Relaxed structures from a DFT study of interstitial O near the interface of amorphous HfO2 on amorphous In2O3

They can include metastable forms and reference structures, such as a clean host or a free molecule. Learned potentials proposed many of the starting structures, and made any amorphous part.

A periodic cell (Hf40In52O159, charge -1, net moment 1 μB), relaxed in r2SCAN:
251
Lattice="11 0 0 0 11 0 0 0 26.2338" pbc="T T T"
O 7.706 3.748 0.042
O 10.833 9.508 0.013
Hf 7.653 8.124 0.222
O 9.484 7.171 0.284
O 5.734 9.384 0.331
Hf 5.776 5.357 0.364
O 4.018 6.31 0.43
O 1.008 0.857 0.535
O 10.949 4.58 0.477
In 1.849 5.635 0.486
In 9.742 0.231 0.598
O 7.659 0.919 0.718
O 2.698 3.653 1.004
O 2.692 9.711 1.047
In 4.044 8.184 1.279
In 5.686 0.281 1.421
In 0.728 2.891 1.412
O 3.746 1.249 1.611
O 6.715 6.936 1.595
O 8.623 9.394 1.622
In 10.785 8.291 1.846
O 9.866 1.96 1.883
O 1.677 7.252 1.992
In 7.886 2.839 2.074
O 5.575 4.537 2.169
In 2.081 0.146 2.432
O 6.073 1.963 2.652
In 4.166 3.035 2.721
O 1.035 4.786 2.925
O 0.223 10.126 3.081
O 8.219 4.636 3.19
O 1.351 1.95 3.283
O 4.325 7.463 3.295
In 7.562 9.197 3.344
O 5.683 10.162 3.286
In 6.447 5.943 3.48
In 10.148 5.309 3.605
O 10.057 7.422 3.666
In 2.39 6.401 3.768
In 10.278 1.382 3.911
O 8.25 1.927 4.08
O 3.496 4.505 4.197
O 2.741 10.532 4.447
O 7.199 7.58 4.479
In 6.365 0.918 4.569
O 4.349 2.007 4.651
O 10.415 3.386 4.716
In 1.552 3.603 4.684
In 4.308 9.015 4.778
O 7.981 10.396 4.963
In 0.879 9.588 5.065
O 2.311 8.004 5.235
In 8.312 3.603 5.437
O 6.407 5.038 5.433
O 1.274 5.573 5.607
In 8.998 7.514 5.613
O 10.764 0.449 5.689
O 9.291 5.49 5.709
In 4.809 3.714 5.826
In 3.243 0.86 6.09
O 5.175 10.702 6.117
O 6.706 2.425 6.166
O 1.862 2.549 6.44
O 10.438 8.841 6.457
O 4.695 7.904 6.575
In 9.072 10.514 6.685
In 2.647 6.684 6.983
In 10.781 4.935 7.105
In 6.055 6.321 7.169
O 7.659 7.876 7.182
O 4.205 5.181 7.27
O 9.68 3.07 7.424
In 0.379 1.563 7.547
O 4.253 2.31 7.462
O 1.949 10.86 7.484
In 6.073 1.332 7.788
In 5.832 9.307 7.798
O 7.489 10.753 8.065
O 1.61 4.991 8.188
O 10.215 0.042 8.411
O 10.153 6.463 8.402
In 3.008 3.573 8.555
O 7.31 5.128 8.587
O 1.742 7.628 8.57
In 0.402 9.179 8.584
O 4.815 10.902 8.91
In 8.305 7.126 9.096
O 5.984 7.634 9.068
O 1.587 2.096 9.37
In 8.75 3.425 9.355
In 2.768 0.271 9.465
O 6.694 2.371 9.509
In 0.774 6.029 9.816
O 9.604 8.829 9.756
O 10.536 4.263 9.943
In 8.75 10.759 10.068
O 4.087 4.057 10.239
In 6.077 4.445 10.178
O 1.501 9.901 10.269
In 5.719 0.825 10.724
O 9.374 1.729 10.656
O 6.79 10.03 10.829
In 0.465 2.869 11.149
O 3.642 7.369 11.119
In 5.745 7.931 11.124
O 3.743 0.902 11.24
O 7.89 7.211 11.161
O 7.866 4.209 11.273
O 0.493 7.208 11.548
O 1.66 4.806 11.557
O 5.748 5.825 11.762
In 2.138 8.614 11.787
In 9.64 8.158 11.859
In 3.664 5.377 11.966
O 9.044 10.128 12.264
In 8.391 2.585 12.449
O 6.718 1.301 12.47
O 1.253 1.843 12.846
In 3.313 2.036 12.891
O 10.269 3.636 12.863
In 7.603 5.754 12.866
O 4.499 3.64 13.133
In 0.2 5.538 13.063
O 6.04 8.605 13.122
O 0.837 9.573 13.143
In 7.099 10.354 13.133
O 9.435 6.647 13.335
O 3.372 8.784 13.545
In 10.271 10.632 13.887
O 9.365 1.527 14.036
O 3.876 6.002 14.079
O 7.301 3.673 14.175
O 1.347 4.267 14.403
O 3.765 0.82 14.477
Hf 0.226 2.598 14.605
O 6.36 6.209 14.634
Hf 4.816 7.905 14.645
In 2.291 10.232 14.574
Hf 5.38 4.307 14.844
O 0.737 6.665 14.957
O 9.172 9.206 14.984
O 7.012 0.272 15.111
O 0.647 0.455 15.26
Hf 2.453 5.595 15.544
Hf 8.034 2.218 15.616
O 9.73 3.513 15.698
O 3.567 3.863 15.885
O 6.413 8.522 15.88
O 8.898 6.14 15.964
Hf 10.295 7.774 16.004
O 1.246 8.645 15.98
O 4.01 9.733 15.976
Hf 4.977 0.62 16.118
O 5.946 2.555 16.159
O 3.618 7.163 16.304
O 9.177 0.794 16.593
O 0.973 2.424 16.585
Hf 8.113 10.057 16.631
Hf 7.076 6.838 16.672
O 5.74 5.208 16.8
Hf 9.408 4.71 17.314
O 10.38 9.664 17.288
Hf 0.208 0.624 17.442
O 1.859 5.089 17.401
O 8.545 8.144 17.357
Hf 2.849 8.704 17.366
O 3.655 1.171 17.488
O 8.064 3.135 17.499
O 6.244 10.694 17.481
Hf 2.597 3.095 17.594
O 10.737 6.83 17.872
O 1.782 10.341 17.999
Hf 6.295 3.881 18.093
O 7.739 5.492 18.347
O 4.436 3.287 18.578
O 6.26 7.699 18.732
O 10.656 4.308 18.778
O 1.505 1.618 18.939
O 2.143 7.604 18.864
O 8.254 10.155 18.873
O 10.077 1.428 19.048
Hf 9.962 8.527 18.992
O 4.048 9.245 19.07
Hf 1.226 5.793 19.23
Hf 6.22 9.724 19.211
Hf 3.021 0.31 19.426
O 2.055 3.82 19.59
O 5.057 0.279 19.836
O 3.419 5.766 19.821
Hf 0.199 2.876 20.107
O 6.066 4.514 20.127
O 8.814 7.363 20.052
Hf 7.05 6.451 20.189
Hf 3.704 7.612 20.339
O 10.427 9.996 20.345
Hf 8.857 0.54 20.396
Hf 4 3.836 20.473
O 0.253 7.509 20.518
O 7.195 1.851 20.632
O 3.494 1.817 20.954
O 7.006 10.216 21.119
O 1.981 10.666 21.148
O 0.248 4.923 21.172
O 8.433 5.138 21.217
O 5.433 7.205 21.248
O 9.537 2.467 21.34
Hf 5.598 0.924 21.639
Hf 0.743 9.134 21.722
Hf 7.428 3.552 21.82
Hf 9.815 6.533 21.83
O 2.586 8.019 21.905
O 1.005 2.464 22.024
O 3.064 4.63 22.072
O 5.347 2.905 22.222
O 7.751 7.535 22.172
O 9.187 0.144 22.379
O 9.93 8.54 22.66
O 4.229 10.915 22.723
Hf 2.449 1.092 22.776
Hf 7.985 9.547 22.902
Hf 1.223 4.447 22.992
O 6.324 4.963 22.989
O 0.647 6.501 23.111
Hf 10.183 1.783 23.255
Hf 6.231 6.939 23.338
O 6.728 0.418 23.576
O 8.131 2.923 23.572
Hf 4.367 4.385 23.614
O 0.745 0.545 23.744
O 4.33 6.472 23.687
O 6.101 8.938 23.684
O 1.089 9.029 23.803
O 2.97 2.784 23.866
O 9.312 6.229 23.948
Hf 2.472 7.303 23.942
O 10.724 3.607 24.058
O 2.398 5.216 24.545
Hf 4.929 10.328 24.56
Hf 10.393 7.868 24.689
O 3.075 0.436 24.839
O 8.542 9.036 24.823
O 3.439 8.895 24.894
O 9.281 1.177 25.013
Hf 7.342 1.798 25.084
O 6.772 6.628 25.3
In 9.389 4.702 25.353
O 5.027 3.847 25.458
Hf 1.695 10.129 25.494
O 5.412 1.097 25.639
O 1.197 7.337 25.602
In 3.519 2.23 25.888

A periodic cell (Hf40In52O159, charge +2), relaxed in r2SCAN:
251
Lattice="11 0 0 0 11 0 0 0 26.2338" pbc="T T T"
O 9.53 7.127 0.227
Hf 7.735 8.125 0.173
Hf 5.665 5.412 0.322
O 5.854 9.456 0.259
O 0.044 4.571 0.416
In 1.877 5.672 0.433
O 3.963 6.386 0.515
In 9.825 0.254 0.597
O 1.05 0.783 0.624
O 7.715 0.928 0.746
O 2.741 3.662 1.004
O 2.761 9.569 1.169
In 5.745 0.322 1.402
In 0.782 2.887 1.415
In 4.371 8.246 1.368
O 3.788 1.233 1.603
O 6.561 7.128 1.609
O 8.665 9.346 1.627
O 9.912 1.993 1.89
In 10.71 8.306 1.862
O 1.465 7.11 2.037
In 7.926 2.851 2.058
O 5.608 4.555 2.112
In 2.132 0.116 2.465
O 6.106 1.983 2.675
In 4.197 3.03 2.714
O 1.002 4.748 2.939
O 8.235 4.673 3.135
O 0.218 10.13 3.075
O 5.645 10.125 3.228
O 1.388 1.943 3.299
In 7.525 9.157 3.315
O 4.294 7.444 3.36
In 6.454 5.937 3.455
In 10.143 5.341 3.637
O 10.004 7.452 3.71
In 2.405 6.391 3.768
In 10.303 1.391 3.909
O 8.271 1.947 4.096
O 3.502 4.482 4.176
O 7.145 7.57 4.498
O 2.696 10.521 4.515
In 6.356 0.905 4.58
O 4.342 1.971 4.662
In 1.584 3.574 4.691
O 10.439 3.4 4.752
In 4.269 9.01 4.82
O 7.929 10.385 4.937
In 0.808 9.538 5.04
O 2.266 7.992 5.239
In 8.284 3.597 5.446
O 6.406 5.002 5.414
O 1.286 5.554 5.584
In 8.937 7.518 5.639
O 10.75 0.44 5.696
O 9.254 5.49 5.705
In 4.813 3.679 5.822
In 3.221 0.829 6.144
O 6.705 2.382 6.203
O 5.13 10.658 6.152
O 1.856 2.537 6.471
O 10.383 8.843 6.48
O 4.628 7.883 6.626
In 9.03 10.524 6.659
In 10.78 4.919 7.039
In 2.639 6.702 6.977
In 6.024 6.307 7.144
O 4.182 5.16 7.243
O 7.588 7.858 7.207
O 9.674 3.083 7.428
In 0.347 1.56 7.546
O 4.234 2.295 7.472
O 1.904 10.856 7.628
In 6.036 1.334 7.854
In 5.756 9.299 7.855
O 7.442 10.741 8.063
O 1.581 5.012 8.166
O 10.158 0.067 8.407
O 10.095 6.407 8.386
In 2.977 3.575 8.521
O 7.285 5.136 8.586
O 1.708 7.676 8.566
In 0.404 9.264 8.623
O 4.748 10.91 8.996
In 8.255 7.148 9.117
O 5.929 7.625 9.125
In 8.696 3.472 9.31
O 1.538 2.126 9.383
In 2.696 0.28 9.603
O 6.659 2.358 9.582
O 9.577 8.824 9.707
In 0.774 6.08 9.765
O 10.445 4.384 9.955
In 8.664 10.788 9.986
O 4.045 4.124 10.19
In 6.033 4.459 10.161
O 1.38 9.948 10.509
O 9.373 1.805 10.614
In 5.653 0.776 10.826
O 6.762 9.995 10.843
In 0.393 2.902 11.065
O 7.898 7.28 11.217
In 5.696 7.984 11.17
O 3.674 0.968 11.344
O 7.839 4.266 11.258
O 3.568 7.447 11.405
O 1.642 4.766 11.486
O 0.466 7.184 11.496
O 5.707 5.853 11.741
In 9.671 8.266 11.829
In 3.632 5.357 11.944
In 2 8.632 12.032
O 9.093 10.312 12.068
In 8.309 2.603 12.382
O 6.737 1.232 12.507
O 1.038 1.659 12.747
O 10.24 3.692 12.809
In 7.635 5.807 12.788
In 3.155 2.033 13.02
In 0.207 5.532 12.955
O 4.397 3.632 13.139
O 5.81 8.762 13.147
In 7.229 10.298 13.218
In 10.581 0.053 13.27
O 9.454 6.787 13.423
O 0.195 9.067 13.368
O 3.102 9.068 13.799
O 9.302 1.628 13.991
O 7.245 3.722 14.121
O 3.924 6.026 14.138
O 1.489 4.11 14.255
O 6.502 6.262 14.531
Hf 0.146 2.706 14.604
Hf 4.629 7.956 14.622
O 3.681 0.898 14.668
O 0.746 6.551 14.723
O 8.662 9.327 14.687
Hf 5.33 4.416 14.783
O 6.932 0.486 15.14
O 0.512 0.57 15.114
Hf 10.349 8.054 15.128
In 2.221 10.393 15.149
Hf 7.988 2.357 15.55
Hf 2.371 5.581 15.539
O 9.71 3.736 15.623
O 3.557 3.915 15.911
O 6.088 8.502 15.885
O 1.155 8.704 15.882
Hf 5.019 0.864 16.217
O 5.929 2.755 16.19
O 9.16 6.593 16.222
O 3.282 7.307 16.265
O 4.005 9.909 16.331
Hf 7.104 6.929 16.466
Hf 8.095 10.235 16.469
O 9.161 0.967 16.557
O 0.897 2.482 16.592
O 5.691 5.427 16.685
O 10.066 9.486 16.854
Hf 9.412 4.824 17.295
Hf 0.079 0.809 17.397
O 8.056 3.319 17.43
O 1.694 5.112 17.362
O 6.301 10.937 17.524
O 3.671 1.309 17.606
Hf 2.576 3.179 17.645
Hf 2.203 8.369 17.649
O 1.571 10.451 17.637
O 7.841 8.475 17.687
O 4.019 9.559 17.757
Hf 6.268 4.09 17.997
O 0.426 7.409 18.142
O 7.657 5.684 18.248
O 4.409 3.604 18.51
O 10.604 4.471 18.804
Hf 9.834 8.652 18.783
O 8.461 10.428 18.773
O 10.074 1.596 19.035
O 1.499 1.672 18.958
Hf 6.525 9.645 19.018
O 2.998 6.791 19.188
O 5.859 7.761 19.194
Hf 2.888 0.126 19.289
Hf 1.202 5.846 19.394
O 2.179 3.941 19.63
O 2.359 9.145 19.66
O 8.959 7.297 19.92
O 6.136 4.471 20.106
Hf 0.236 2.942 20.152
O 10.528 9.924 20.155
O 4.775 10.13 20.153
Hf 7.095 6.434 20.261
Hf 8.914 0.619 20.396
Hf 4.05 8.005 20.409
O 3.954 1.578 20.479
Hf 4.162 3.573 20.505
O 7.159 1.766 20.579
O 0.47 7.353 20.66
O 7.183 10.206 20.975
O 0.297 4.887 21.2
O 8.45 5.128 21.237
O 9.556 2.507 21.33
O 1.88 10.959 21.28
O 5.399 6.85 21.446
Hf 5.62 0.662 21.545
Hf 0.969 9.139 21.551
Hf 7.443 3.488 21.786
Hf 9.889 6.547 21.824
O 3.218 4.66 21.935
O 1.094 2.481 22.014
O 7.792 7.559 22.033
O 2.847 8.055 22.018
O 5.349 2.798 22.172
O 9.303 0.138 22.34
O 10.047 8.553 22.57
O 4.2 0.007 22.786
Hf 8.067 9.552 22.842
Hf 2.359 1.043 22.954
Hf 1.317 4.431 23.015
O 6.415 4.843 23.055
O 0.707 6.482 23.185
Hf 10.169 1.815 23.296
Hf 6.383 6.855 23.357
O 6.754 0.342 23.455
O 8.168 2.817 23.51
Hf 4.438 4.366 23.579
O 6.15 8.879 23.608
O 1.21 9.1 23.732
O 2.975 2.82 23.849
O 9.307 6.297 23.889
O 4.511 6.414 23.916
Hf 2.633 7.329 23.938
O 0.722 0.662 23.958
O 10.737 3.679 24.006
O 2.488 5.229 24.512
Hf 5.016 10.316 24.534
Hf 10.499 7.919 24.601
O 8.592 9.011 24.752
O 3.557 8.887 24.923
O 3.102 0.393 24.954
O 9.285 1.141 25.012
Hf 7.388 1.835 25.103
In 9.434 4.815 25.368
O 6.885 6.559 25.358
O 5.042 3.841 25.464
O 5.482 1.11 25.587
O 1.311 7.454 25.582
Hf 1.787 10.001 25.596
In 3.564 2.229 25.889
O 7.822 3.677 26.211
O 10.851 9.485 26.22

A periodic cell (Hf40In52O159, charge +2), relaxed in HSE06:
251
Lattice="11 0 0 0 11 0 0 0 26.2338" pbc="T T T"
O 10.872 9.494 0.041
Hf 5.501 5.538 0.342
O 9.505 7.184 0.328
Hf 7.702 8.134 0.272
O 5.794 9.468 0.281
O 10.978 4.53 0.42
In 9.824 0.231 0.632
O 1.058 0.842 0.562
O 3.808 6.485 0.556
O 7.736 0.837 0.728
In 1.741 5.692 0.7
O 2.713 3.675 0.992
O 2.76 9.708 1.124
In 5.735 0.355 1.394
In 0.767 2.879 1.399
In 4.263 8.32 1.425
O 3.79 1.288 1.599
O 6.45 7.174 1.648
O 8.635 9.335 1.724
O 9.912 1.954 1.897
In 7.958 2.854 2.032
In 10.694 8.355 1.951
O 5.56 4.638 2.104
O 1.471 7.283 2.13
In 2.125 0.167 2.467
O 6.123 2.041 2.615
In 4.204 3.087 2.689
O 1.02 4.785 2.883
O 8.286 4.708 3.015
O 0.207 10.196 3.099
O 5.644 10.22 3.242
O 1.366 1.966 3.282
In 6.568 5.917 3.43
O 4.186 7.594 3.4
In 7.467 9.21 3.391
In 10.165 5.343 3.615
In 2.351 6.483 3.82
O 10.037 7.444 3.778
In 10.303 1.441 3.925
O 8.27 2.002 4.085
O 3.492 4.523 4.165
In 6.348 0.978 4.544
O 7.19 7.559 4.493
O 2.67 10.576 4.512
O 4.364 2.023 4.633
In 1.587 3.621 4.642
O 10.45 3.436 4.759
In 4.207 9.077 4.876
O 7.877 10.452 4.98
In 0.792 9.603 5.058
O 2.224 8.065 5.339
O 6.412 5.013 5.392
In 8.309 3.578 5.49
O 1.288 5.591 5.569
O 10.709 0.473 5.7
O 9.227 5.477 5.676
In 8.964 7.505 5.666
In 4.795 3.737 5.788
In 3.212 0.897 6.11
O 6.701 2.402 6.191
O 5.089 10.707 6.163
O 1.83 2.553 6.42
O 10.357 8.895 6.483
O 4.639 7.93 6.636
In 9.005 10.559 6.669
In 10.77 4.916 6.985
In 2.616 6.728 7.006
In 6.019 6.341 7.097
O 4.178 5.218 7.214
O 7.574 7.855 7.209
O 4.227 2.358 7.439
O 9.655 3.089 7.422
In 0.349 1.568 7.525
O 1.901 10.891 7.585
In 6.015 1.358 7.814
In 5.737 9.339 7.853
O 1.563 5.004 8.131
O 7.423 10.763 8.076
O 10.088 6.442 8.278
O 10.154 0.077 8.405
In 2.972 3.604 8.504
O 7.278 5.179 8.583
O 1.713 7.669 8.622
In 0.379 9.243 8.575
O 4.744 10.966 8.975
In 8.29 7.134 9.073
O 5.878 7.69 9.137
In 8.704 3.464 9.31
O 1.546 2.142 9.357
In 2.695 0.308 9.544
O 6.647 2.405 9.534
In 0.659 6.034 9.689
O 9.57 8.834 9.716
O 10.439 4.329 9.964
In 8.658 10.788 9.988
O 4.075 4.194 10.134
In 6.063 4.502 10.147
O 1.401 9.944 10.404
O 9.335 1.784 10.629
In 5.637 0.88 10.778
O 6.719 10.082 10.857
In 0.398 2.891 11.057
O 7.902 7.258 11.181
In 5.804 7.995 11.154
O 3.659 1.016 11.284
O 7.835 4.274 11.278
O 0.436 7.116 11.432
O 1.66 4.73 11.495
O 5.719 5.859 11.756
In 9.648 8.239 11.818
In 3.644 5.257 11.942
O 3.667 7.454 11.919
In 1.901 8.6 11.875
O 9.013 10.283 12.1
In 8.328 2.631 12.389
O 6.681 1.344 12.492
O 1.018 1.611 12.722
O 10.266 3.674 12.835
In 7.617 5.805 12.822
In 0.233 5.508 12.945
In 3.133 2.015 12.986
O 4.444 3.545 13.099
O 5.853 8.781 13.126
In 7.128 10.415 13.136
O 0.166 9.016 13.232
In 10.545 0.024 13.261
O 9.462 6.726 13.39
O 2.95 9.199 13.582
O 9.281 1.631 13.988
O 3.862 5.842 14.09
Hf 4.35 7.879 14.116
O 7.267 3.793 14.198
O 1.518 4.06 14.249
Hf 0.145 2.688 14.579
O 6.403 6.451 14.55
O 3.646 0.955 14.662
O 8.326 8.934 14.665
Hf 5.298 4.311 14.789
O 0.749 6.49 14.765
O 9.372 9.93 14.849
In 2.2 10.463 14.964
O 7.029 0.374 15.131
O 0.51 0.62 15.123
Hf 10.39 7.977 15.138
Hf 2.374 5.499 15.534
O 4.856 9.507 15.514
Hf 7.998 2.267 15.568
O 9.71 3.625 15.676
O 1.074 8.915 15.814
O 3.588 3.849 15.927
O 3.302 7.327 16.041
O 5.924 2.619 16.136
Hf 5.034 0.668 16.185
O 9.109 6.394 16.175
Hf 7.146 6.789 16.421
O 3.804 9.866 16.436
O 0.96 2.533 16.589
Hf 8.17 10.171 16.587
O 9.229 0.921 16.663
O 5.721 5.316 16.659
O 9.737 8.836 17.015
O 6.961 8.55 17.215
Hf 9.385 4.715 17.314
Hf 0.166 0.911 17.438
O 1.845 5.103 17.423
Hf 2.265 8.465 17.378
O 8.03 3.23 17.467
O 6.386 0.031 17.561
O 3.656 1.188 17.62
Hf 2.636 3.122 17.669
O 1.407 10.363 17.928
Hf 6.265 4.004 18.016
O 0.736 7.404 18.143
O 7.628 5.656 18.214
O 4.454 3.436 18.568
O 10.651 4.451 18.773
O 8.512 10.153 18.787
O 1.512 1.69 18.947
Hf 10.167 8.584 19.007
O 10.093 1.547 19.067
Hf 6.503 9.702 19.074
O 3.173 9.037 19.165
Hf 2.929 0.143 19.377
Hf 1.271 5.793 19.397
O 5.856 7.865 19.454
O 2.176 3.88 19.649
O 3.177 6.317 19.604
O 8.944 7.319 19.822
O 4.95 10.692 19.93
O 6.164 4.481 20.086
Hf 0.247 2.932 20.158
Hf 7.119 6.423 20.291
Hf 8.948 0.541 20.434
O 10.533 9.991 20.377
Hf 4.136 3.639 20.548
O 7.225 1.78 20.602
O 0.411 7.502 20.604
Hf 4.03 7.72 20.56
O 3.686 1.68 20.786
O 7.207 10.214 21.015
O 0.314 4.917 21.167
O 1.978 10.719 21.216
O 9.603 2.444 21.345
O 8.482 5.129 21.257
Hf 5.661 0.753 21.56
O 5.458 6.676 21.556
Hf 7.48 3.481 21.829
Hf 0.871 9.118 21.837
Hf 9.903 6.531 21.898
O 1.119 2.464 21.982
O 3.232 4.694 21.973
O 7.823 7.529 22.047
O 5.407 2.829 22.143
O 2.748 8.056 22.078
O 9.274 0.12 22.389
O 10.005 8.514 22.689
O 4.269 10.919 22.738
Hf 2.51 1.066 22.812
Hf 8.031 9.542 22.903
Hf 1.347 4.431 23.009
O 6.47 4.795 23.158
O 0.681 6.453 23.152
Hf 10.244 1.753 23.282
Hf 6.466 6.803 23.439
O 6.778 0.3 23.496
O 8.226 2.762 23.512
Hf 4.449 4.392 23.631
O 6.136 8.835 23.611
O 0.83 0.535 23.753
O 3.027 2.809 23.814
O 9.275 6.234 23.942
O 1.139 8.992 23.901
O 10.787 3.618 23.987
O 4.568 6.421 24.044
Hf 2.596 7.278 24.071
O 2.52 5.201 24.467
Hf 5.013 10.289 24.554
Hf 10.448 7.861 24.755
O 8.536 8.975 24.818
O 3.144 0.447 24.868
O 3.497 8.918 24.939
O 9.382 1.088 25.011
Hf 7.454 1.743 25.105
In 9.435 4.66 25.31
O 6.886 6.547 25.45
O 5 3.893 25.521
O 5.501 1.115 25.579
O 1.224 7.252 25.625
Hf 1.777 10.133 25.579
In 3.576 2.252 25.885
O 7.902 3.525 26.179

A periodic cell (Hf40In52O159, charge +2), relaxed in HSE06:
251
Lattice="11 0 0 0 11 0 0 0 26.2338" pbc="T T T"
O 10.868 9.503 0.04
O 9.505 7.179 0.313
Hf 7.703 8.137 0.27
O 5.791 9.469 0.286
O 10.992 4.542 0.42
Hf 5.539 5.535 0.361
O 3.84 6.48 0.539
In 9.822 0.241 0.643
O 1.05 0.852 0.57
O 7.735 0.854 0.738
In 1.766 5.692 0.66
O 2.718 3.682 0.997
O 2.752 9.717 1.118
In 5.735 0.358 1.405
In 0.769 2.894 1.416
In 4.244 8.322 1.409
O 3.791 1.294 1.608
O 6.483 7.155 1.643
O 8.642 9.34 1.716
O 9.911 1.965 1.91
In 10.711 8.349 1.943
In 7.956 2.863 2.046
O 5.572 4.633 2.122
O 1.49 7.269 2.107
In 2.123 0.172 2.469
O 6.127 2.04 2.627
In 4.21 3.089 2.701
O 1.024 4.774 2.891
O 8.3 4.727 2.985
O 0.218 10.183 3.092
O 5.654 10.223 3.247
O 1.366 1.967 3.291
In 6.586 5.914 3.44
O 4.192 7.596 3.38
In 7.478 9.218 3.385
In 10.171 5.336 3.615
In 2.358 6.479 3.809
O 10.051 7.439 3.766
In 10.301 1.457 3.938
O 8.269 2.026 4.103
O 3.502 4.525 4.171
O 7.197 7.568 4.485
O 2.681 10.576 4.504
In 6.354 0.979 4.556
O 4.369 2.025 4.64
In 1.599 3.622 4.649
O 10.46 3.441 4.782
In 4.216 9.074 4.862
O 7.895 10.46 4.972
In 0.804 9.604 5.052
O 2.232 8.063 5.324
O 6.425 5.008 5.401
In 8.314 3.576 5.533
O 1.3 5.595 5.566
O 10.714 0.469 5.695
O 9.23 5.48 5.67
In 8.973 7.506 5.65
In 4.804 3.733 5.801
In 3.22 0.892 6.107
O 6.7 2.395 6.211
O 5.105 10.703 6.156
O 1.836 2.552 6.425
O 10.368 8.889 6.475
O 4.643 7.922 6.615
In 9.011 10.551 6.67
In 10.779 4.914 6.973
In 2.625 6.72 6.997
In 6.018 6.338 7.11
O 4.184 5.21 7.219
O 7.585 7.85 7.193
O 4.226 2.344 7.446
O 9.654 3.093 7.425
In 0.353 1.564 7.523
O 1.909 10.887 7.563
In 6.013 1.343 7.827
In 5.744 9.322 7.842
O 1.559 4.988 8.125
O 7.432 10.751 8.088
O 10.101 6.422 8.28
O 10.163 0.073 8.392
In 2.956 3.582 8.504
O 7.288 5.145 8.578
O 1.722 7.648 8.614
In 0.384 9.222 8.553
In 8.303 7.123 9.048
O 4.748 10.931 8.963
O 5.878 7.656 9.104
In 8.712 3.468 9.317
O 1.532 2.128 9.362
In 2.698 0.301 9.523
O 6.63 2.367 9.556
In 0.674 6.013 9.698
O 9.575 8.827 9.681
O 10.439 4.326 10.002
In 8.679 10.788 9.975
O 4.043 4.176 10.136
In 6.034 4.454 10.112
O 1.409 9.928 10.353
O 9.323 1.795 10.608
In 5.643 0.792 10.786
O 6.693 9.982 10.874
In 0.38 2.864 11.086
O 7.929 7.25 11.141
In 5.804 7.986 11.137
O 3.666 0.977 11.268
O 7.801 4.231 11.281
O 0.43 7.131 11.424
O 1.659 4.76 11.502
O 5.708 5.871 11.663
In 9.662 8.261 11.792
In 1.887 8.625 11.848
In 3.65 5.285 11.938
O 3.671 7.491 11.937
O 9.031 10.286 12.038
In 8.3 2.578 12.39
O 6.708 1.231 12.476
In 7.642 5.804 12.703
O 1.052 1.676 12.764
In 3.136 2.026 12.935
O 10.224 3.698 12.855
In 0.225 5.526 12.946
O 4.439 3.563 13.066
O 5.946 8.661 13.215
In 7.193 10.334 13.197
O 0.19 9.015 13.255
O 9.432 6.793 13.399
O 2.96 9.273 13.519
In 10.313 10.865 13.562
O 9.273 1.609 13.995
O 3.898 5.879 14.101
Hf 4.298 7.938 14.114
O 7.228 3.548 14.19
O 1.484 4.117 14.268
Hf 0.155 2.695 14.543
O 6.523 6.078 14.467
O 8.956 9.553 14.647
O 3.63 1.013 14.655
O 0.783 6.54 14.723
Hf 5.32 4.243 14.769
In 2.16 10.51 14.88
O 6.981 0.388 15.14
Hf 10.38 7.982 15.124
O 0.489 0.635 15.167
Hf 2.389 5.521 15.52
O 4.711 9.586 15.528
Hf 7.967 2.227 15.58
O 9.694 3.562 15.686
O 1.013 8.981 15.813
O 3.57 3.851 15.918
O 6.899 8.558 15.862
O 3.268 7.387 16.021
Hf 4.986 0.676 16.183
O 5.901 2.594 16.215
O 9.164 6.3 16.153
Hf 7.191 6.593 16.308
O 3.636 9.954 16.407
O 9.252 0.815 16.607
O 0.968 2.551 16.587
Hf 8.163 10.147 16.553
O 5.712 5.248 16.654
O 9.649 8.774 16.988
Hf 9.406 4.642 17.327
O 6.718 8.339 17.303
Hf 0.168 0.931 17.44
O 1.849 5.135 17.419
Hf 2.23 8.511 17.368
O 8.038 3.162 17.495
O 6.348 10.916 17.521
O 3.649 1.207 17.659
Hf 2.631 3.153 17.662
Hf 6.271 3.956 18.031
O 1.338 10.364 17.992
O 0.717 7.426 18.136
O 7.649 5.597 18.205
O 4.44 3.458 18.584
O 10.672 4.447 18.788
O 8.484 10.132 18.783
O 10.071 1.568 19.05
O 1.503 1.714 18.959
Hf 10.15 8.594 19
O 3.203 9.069 19.139
Hf 6.474 9.771 19.148
Hf 2.914 0.176 19.393
Hf 1.268 5.815 19.392
O 5.903 7.92 19.491
O 3.173 6.342 19.601
O 2.171 3.907 19.656
O 8.956 7.305 19.812
O 4.938 10.751 19.976
O 6.166 4.479 20.098
Hf 0.249 2.945 20.168
Hf 7.129 6.418 20.272
Hf 8.951 0.56 20.444
O 10.502 10.002 20.381
O 7.216 1.803 20.603
Hf 4.119 3.664 20.557
O 0.407 7.524 20.597
Hf 4.029 7.742 20.553
O 3.659 1.714 20.82
O 7.208 10.264 21.043
O 0.308 4.936 21.175
O 1.956 10.743 21.225
O 9.602 2.449 21.346
O 8.48 5.144 21.264
O 5.454 6.674 21.528
Hf 5.659 0.798 21.612
Hf 7.472 3.503 21.836
Hf 0.86 9.136 21.832
Hf 9.903 6.545 21.897
O 1.11 2.487 22
O 3.219 4.717 21.986
O 7.817 7.549 22.036
O 2.748 8.086 22.059
O 5.4 2.852 22.166
O 9.276 0.139 22.402
O 10 8.53 22.689
Hf 2.502 1.089 22.826
O 4.257 10.936 22.753
Hf 8.036 9.558 22.913
Hf 1.339 4.451 23.019
O 0.691 6.482 23.144
O 6.465 4.815 23.163
Hf 10.237 1.777 23.298
Hf 6.446 6.827 23.418
O 6.769 0.327 23.509
O 8.216 2.771 23.513
Hf 4.442 4.413 23.642
O 6.134 8.86 23.605
O 0.824 0.566 23.779
O 3.022 2.83 23.826
O 9.289 6.252 23.937
O 1.137 9.02 23.891
O 10.771 3.647 23.992
O 4.545 6.45 23.999
Hf 2.591 7.302 24.056
O 2.509 5.222 24.488
Hf 5.008 10.303 24.566
Hf 10.45 7.879 24.75
O 8.539 8.995 24.821
O 3.143 0.465 24.88
O 3.492 8.934 24.938
O 9.376 1.113 25.026
Hf 7.45 1.77 25.12
In 9.435 4.7 25.334
O 6.876 6.569 25.427
O 5.007 3.908 25.523
O 5.5 1.127 25.593
O 1.228 7.279 25.619
Hf 1.767 10.153 25.578
In 3.581 2.266 25.895
O 7.893 3.558 26.187
